Calculated properties

Compound, System, Theory, Remark, Initial-state Ga 1s binding-energy shift (relative to its element's mean in the defect-free film) [eV], Initial-state Ga 1s binding-energy shift (relative to the same atom without the defect) [eV]
low-density a-InGaZnO4 model with ρ = 4.75 g·cm⁻³, "Ga atom (with a share of the trapped electrons; neighbours O at 1.89, 1.90 and 2.03 Å; nearest metal In at 2.71 Å; 2.91 Å from the defect) at an O vacancy holding one H (charge -1; as H on metal; the missing O was bonded to 2 Ga and 1 Zn; nearest metals Zn at 1.7 Å, Ga at 1.7 Å, Ga at 2.9 Å, Ga at 3.5 Å and In at 3.8 Å)", r2SCAN, "not checked against measurements; a learned potential made the glass; metals trap two of the electrons, and in HSE06 such forms are almost never as stable as charge +1; without the cell's charged background, about 0.2 eV higher per unit of positive charge; with the core hole its sign may differ", 0.05, 0.31